* junction of two Cu3Au-type Al<sub>3</sub>Sc(111) electrodes separated by a layer of S with an areal density of 8.1 atoms nm⁻², listed from the bottom up, close-packed rows parallel, the two leads aligned: DFT (r2SCAN) (remark: an idealized interface) areal Bader charge density of the S -13.2 e/nm²